Calculated properties

At the DFT-r2SCAN level, F_O in amorphous In-Ga oxide (In:Ga = 1:5) (remark: a learned potential made the glass; not checked against measurements; a lower hop is often missed; one hop doesn't show how mobile it is) shows a σ_site of the lowest single-jump barrier for F migration, charge +1 of 0.62 eV. According to DFT-HSE06, F interstitial in amorphous Ga-Zn-O (Ga:Zn = 1:1) (remark: a learned potential made the glass; not checked against measurements; a lower hop is often missed; one hop doesn't show how mobile it is) has a σ_site of the lowest single-jump barrier for F migration, charge -1 of 0.47 eV. According to HSE06 (relaxed in HSE06), oxygen vacancy in amorphous mixed In–Nb oxide, metal ratio In:Nb = 5:1 (remark: a learned potential made the glass; not checked against measurements) has a std. dev. over sites of the lowest single-hop barrier for the vacancy to move, charge +2 of 0.28 eV.